Simulation summary

With rev-vdW-DF2, we obtain for the band of the O-H stretch of weakly hydrogen-bonded OH bonded to two Hf (one mode per cell) at the reacting site after the step O-H* + SiH3(NSi2H6) → O-SiH3* + disilazane on hydroxylated monoclinic HfO2(-111) with terminal and bridging OH densities of 2.3 and 2.3 nm⁻² respectively (simulation cell of 1.3 nm²) (remark: such values missed their lab check in r2SCAN+rVV10; the product may have lower forms) a harm. freq. of 3440 cm-1.
Calculations on Sr- and W-codoped o-ZrO2 (Pca2₁), Sr at 6.25% and W at 6.25% of the cation sublattice (zero pressure, single Zr28Sr2W2O64 SQS realization, uniform (no nucleation or domain walls) switching via Pbcm with through-plane O displacement past the cations) with HSE06 on r2SCAN+rVV10 geometries (remark: not checked against measurements) yield a polarization switching barrier of 142.7 meV per formula unit.
With r²SCAN, we obtain for osmium on the zirconium site in ZrC (#225) (remark: not checked against measurements) a heat of solution of osmium (references: bulk Os and bulk Zr) of 4.53 eV.
With PBEsol ΔSCF on r2SCAN+rVV10 geometries, we obtain for an N atom (bonded to 2 C and Hf, and to Si of the surface; one of 3 alike) of intact adsorbed Hf(NEtMe)4 on clean β-Si3N4(0001) surface (adsorbate coverage of 0.67 per nm²) (remark: its lab check passed, but had no case like this; the surface is metastable, as it has a lower form; partly dissociated, with a bond stretched by over 18%) a binding energy Eb of the nitrogen 1s level with respect to the vacuum level of the surface without adsorbates (calibrated to one measured line) of 404.68 eV and a N 1s chemical shift referenced to the substrate's own N 1s line of 1.87 eV.
Calculations on Ru_i diffusion in GaP (path: the lowest for long-range travel, charge 0) with GGA-PBEsol (remark: not checked against measurements) yield a lowest principal value of the elastic dipole difference, saddle point minus orientation-averaged ground state (positive = expansive) of 2.8 eV, an intermediate principal component of the activation elastic dipole, saddle point minus orientation-averaged ground state (positive if it expands the crystal) of 5.2 eV and a max. principal value of the migration dipole tensor, transition state minus orientational average of the ground state (> 0 for expansion) of 6.1 eV.
With harmonic transition-state theory on r2SCAN+rVV10//rev-vdW-DF2, we obtain for the reaction Ru(CO)5* → Ru(CO)4* + CO* on Al-terminated RuAl(100) precovered with 6.2 CH3 per nm² (1.61 nm² cell) (remark: the same calculation in rev-vdW-DF2 missed its lab check on clean surfaces' barriers; may be too fast, as any rise to the separated fragments isn't counted) a log10 k_fwd (s⁻¹) at 200 °C of 2.9, a log10 k_fwd (s⁻¹) at 300 °C of 4.7, a log10 k_fwd (s⁻¹) at 400 °C of 5.9 and a decadic logarithm of the reactive sticking coefficient at 300 °C in the absence of blocking by the layer of -6.8.
Calculations on one impact of a neutral 25 eV Ne atom on initially clean Si(100)-p(2×2) buckled-dimer surface with F at a coverage of 13.5 × 10¹⁴ cm⁻² (normal incidence, aimed 0.1 Å from the highest Si atom, on a line passing 1.30 Å from an F 0.8 Å above the top and 1.50 Å from an F 0.6 Å above the top, slab at 0 K) with r2SCAN molecular dynamics (remark: not checked against measurements; one trajectory, not a mean) yield a kinetic energy retained by the reflected neon of 5.60 eV, an E_f/Ei of the scattered Ne of 22.4 %, an angle of emergence of the backscattered Ne from the normal of 39 ° and a total scattering angle of reflected Ne with respect to the incident beam direction of 141 °.
With DD-PBE0 on HSE06 geometries, we obtain for titanium on the gallium site in β-Ga2O3 (charge 0, spin 1/2, on the Ga site with 6 O at a mean 2.00 Å, about Cs symmetry, nucleus: Ga with 4 O at 1.83 to 1.86 Å, 3.45 Å from the atom with the most spin, mean of 2 alike) an e²qQ/h for ⁶⁹Ga of 14.7 MHz and a net spin within the atom's Voronoi cell of 0.001 electrons.
Calculations on Sc on Al's site next to interstitial N in wurtzite AlN (P63mc) (charge 0, Cs symmetry, local vibrational mode: the only one, mainly a stretch of N-N) with r²SCAN yield a harmonic ¹⁴N → ¹⁵N isotope shift for the defect N atom of -21.0 cm-1 and a ¹⁴N → ¹⁵N isotope shift of the harmonic frequency for an N atom 1.35 Å from the defect N atom of -21.6 cm-1.
Calculations on an O atom (bonded to 1 In and 3 Zn; 2.55 Å from the defect) at interstitial H (charge -1; as H on metal; nearest metals Zn at 1.6 Å, In at 1.8 Å, Zn at 2.3 Å, Zn at 3.3 Å and In at 3.4 Å) in amorphous In-Zn oxide (In:Zn = 1:2) with r²SCAN (remark: not checked against measurements; a learned potential made the glass; usually not the lowest form at this charge; without the cell's charged background, about 0.2 eV higher per unit of positive charge; with the core hole its sign may differ) yield an initial-state O 1s binding energy relative to the average for oxygen in the defect-free film of 0.01 eV and an initial-state chemical shift of the O 1s XPS binding energy from the same atom's defect-free value of 0.08 eV.
Calculations on the reaction ZrBr3* + F* + HBr(g) → ZrBr4* + HF(g) at the added Zr atom (originally bonded to 6 F) on β-ZrF4(100) with one added ZrF4 unit (1.54 nm² cell) with r2SCAN+rVV10 (remark: not checked against measurements; a state may be metastable) yield an energy change on ligand uptake of 0.54 eV.
Calculations on NbP (#109) (NbAs-type phase, stretched in the [001] direction under uniaxial stress conditions) with r²SCAN yield a deformation energy ΔE at 1% strain in tension of 1.1 meV per atom, a deformation energy ΔE at 2.5% strain in tension of 6.6 meV per atom, a deformation energy ΔE at 5% strain in tension of 25.3 meV per atom, a deformation energy ΔE at 7.5% strain in tension of 54.5 meV per atom, a deformation energy ΔE at 10% strain in tension of 92.9 meV per atom and a deformation energy ΔE at 12.5% strain in tension of 139.5 meV per atom.
Calculations on the aqueous cleavage of the Ge-Ge bond of Ge(OH)F2-GeH3 (a cluster model of germanium) by HF2⁻ (3 further explicit waters, etchant at 1 mol/L, associative path) with r2SCAN-D4/SMD//B3LYP-D4 (remark: this method missed its lab check) yield a Gibbs free energy of the reactant complex relative to the separated reactants at 25 °C of 17.8 kJ/mol, a relative Gibbs energy of intermediate 1 (adduct, 25 °C, separated reactants = 0) of -4.4 kJ/mol, a ΔG‡ of TS2 measured from the separated reactants at 25 °C (Ge–F formation with 3 H transfers) of 28.8 kJ/mol, a relative free energy at 25 °C of the adduct formed as the second intermediate, with the sum of the isolated reactants set to zero of -0.3 kJ/mol, a Gibbs energy of the third transition state relative to the separated reactants (Ge-Ge breaks and H transfer, 25 °C) of 119.1 kJ/mol and a relative Gibbs energy of IM3 at 25 °C (bond broken, new group bound to the center, separated reactants = 0) of 96.4 kJ/mol.
Calculations on an N vacancy with added O near the interface of SiO2 on Si3N4 (model 2) (d_int = 0.0 Å (in a-Si3N4, from interface #1)) with HISS (remark: one site in one model; not checked against measurements) yield a passivation energy with respect to molecular O2 for EF at midgap of amorphous Si3N4 (exothermic < 0) of -5.06 eV and a H2O passivation energy with H2 as by-product, negative when exothermic, Fermi level mid-gap in amorphous Si3N4 of -2.30 eV.
Calculations on a single Si vacancy in the near-interface region of HfSiO4 on (001)-oriented Si (0.4 Å into the Si from interface 1, the upper (001) face of Si against HfSiO4, at a site bonded to 2 O + 2 Si) with TASK (remark: one site in one model; includes a wider rearrangement of the stack; not converged with the cell's size; the same calculation in HSE06 missed its lab check) yield an effective correlation energy U (negative for negative-U behavior), charge state -1 of -0.41 eV.
Calculations on Sr on Ta's site in Ta3N5 (Cmcm) (on the 4c site with 6 N neighbours at a mean 2.08 Å) with HSE (remark: this charge state isn't settled) yield a closest strontium–nitrogen distance, charge state +1 of 2.41 angstrom, a magnitude of the Sr displacement from its lattice site for defect charge +1 of 0.46 angstrom, a closest strontium–nitrogen distance, charge state 0 of 2.37 angstrom, a magnitude of the Sr displacement from its lattice site for defect charge 0 of 0.39 angstrom, a closest strontium–nitrogen distance, charge state -3 of 2.24 angstrom and a magnitude of the Sr displacement from its lattice site for defect charge -3 of 0.06 angstrom.
Calculations on the etch step (*Ge)3GeF + H2O(g) → (*Ge)3Ge(OH) + HF(g) (H2O replacing F) on mono-F-terminated Ge(111), one F per top-layer Ge (cell area 1.25 nm²) with r2SCAN+rVV10 (remark: not checked against measurements) yield a reactant adsorption energy before reaction (negative means binding) of -0.57 eV, a net reaction energy including product desorption, relative to the separated reactants of 0.14 eV, a reaction energy to the adsorbed products, referenced to the separated reactants, excluding desorption of -0.35 eV and a desorption energy of the product molecule of 0.49 eV.
Calculations on the protonolysis reaction Zr(CH3O)2Cl2(g) + CH3OH(g) → Zr(CH3O)3Cl(g) + HCl(g) with PBE0-D3(BJ)//ωB97X-D3(BJ) (remark: the same calculation in ωB97M-V missed its lab check on activation energies; the saddle lies below the separated products) yield a H(TS) − H(separated reactants) at 298 K on the singlet (S = 0) surface of 8.1 kJ/mol.
Calculations on In-As bond breaking by H2O in the water-solvated In(OH)2(H2O)-AsH2 cluster model of InAs (in water alone, 1 additional explicit solvent water, hydrolytic cleavage) with DLPNO-CCSD(T)/CBS//B3LYP-D4 plus ωB97M-V/SMD solvation (remark: this method missed its lab check; the change with temperature is unreliable; the metal has fewer neighbors than in many solids, so may react far more easily than its film; the metal may hold too few waters; ωB97M-V's barriers on metals are below measured ones) yield a per-bond log10 TST rate (rate in s⁻¹) in water alone at T = 80 °C of -5.2 and a per-bond log10 TST rate (rate in s⁻¹) in water alone at T = 160 °C of -3.3.
Calculations on an In atom (neighbours O at 2.09, 2.11, 2.11, 2.14 and 2.21 Å; nearest metal Ga at 3.12 Å; 4.6 Å from the defect) at an O vacancy holding one H (charge 0; as H on metal; the missing O was bonded to 2 In and 1 Ga; nearest metals Ga at 1.9 Å, In at 2.3 Å, Zn at 2.7 Å, In at 2.7 Å and In at 3.6 Å) in amorphous InGaZnO4 cooled from the melt at 270 K/ps with HSE06 on r2SCAN geometries (remark: a learned potential made the glass; it may ionize in a larger cell; this form is never the stable one in HSE06) yield a Ns↑ − Ns↓ in the atom's PAW sphere of 0.004 electrons, an atomic p spin population (PAW sphere) of 0.001 electrons and a nd↑ − nd↓ in the atom's PAW sphere of 0.000 electrons.
Calculations on the transition state for diffusion of Si into the Al-terminated θ-CuAl2(001) surface (1.4 Si/nm², most stable surface site ↔ most stable subsurface site at 2.15–5 Å depth) with rev-vdW-DF2 (remark: the saddle leads to a state with a displaced host atom) yield a z(Si) − z(top atoms of clean surface) of -0.54 angstrom, a distance from the silicon atom to its nearest copper neighbor of 2.37 angstrom, a distance from the silicon atom to its nearest aluminum neighbor of 2.54 angstrom and a Bader net atomic charge Q(Si) of -1.64 e.
Calculations on a substrate-free Hf0.5Zr0.5O2 film with a thickness of 6 cation layers, cut parallel to the (100) plane of the polar Pca21 crystal (polar axis c, Hf and Zr in alternate planes, 1×2 cell, bare, doped with 1 Y for Hf and 1 interstitial H per 51 Å² cell, dopants in the middle layers) with one-shot HSE06 on r2SCAN+rVV10 orbitals and geometries (remark: not checked against measurements; the doped film is only metastable; the k-mesh can miss a band edge) yield an ionization energy of the face with the higher pre-doping vacuum level of 8.28 eV, an IE at the face with the lower vacuum level in the undoped film of 8.42 eV, an EA on the side with the higher vacuum level before dopant incorporation of 2.89 eV, a χ, face with the lower vacuum level pre-doping of 3.03 eV and a computed E_gap (counting any surface states) of 5.39 eV.
With r²SCAN, we obtain for a freestanding (110) thin film (t = 0.64 nm) of Nb3Al (#223) (7 atomic planes, both surfaces ending in Nb 0.92 Å above the adjacent Al plane as cut, current in the [001] direction at 300 K, from atomic-sphere projections) a proportion of the total ballistic conductance G_bal in atomic plane 1 from the top (a plane of niobium) of 27.3 %, a proportion of the total ballistic conductance G_bal in atomic plane 2 from the top (a plane of aluminum) of 1.3 %, a proportion of the total ballistic conductance G_bal in atomic plane 3 from the top (a plane of niobium) of 16.4 % and a proportion of the total ballistic conductance G_bal in atomic plane 4 from the top (a plane of niobium) of 9.8 %.
With PBEsol on r2SCAN+rVV10 geometries, we obtain for perovskite-type BaTiO3 in which 1 Ba are replaced by Bi and 1 Ba by K, per 8 formula units (zero-stress geometry with Cm symmetry, lowest-energy atomic arrangement found, axes chosen so that apc ≤ bpc ≤ cpc) (remark: this method missed its lab check; functionals give different space groups) a high-frequency dielectric constant along a of 6.24, an ion-clamped dielectric constant along b of 6.24 and a clamped-ion dielectric constant in the c direction of 5.49.